| formula | symmetry | theory | mixing enthalpy with respect to Fm-3m Co2FeSi and Fm-3m Co2FeGe [meV atom⁻¹] |
|---|---|---|---|
| Co8Fe4SiGe3 | Pm-3m | DFT (PBEsol) | 1.240 |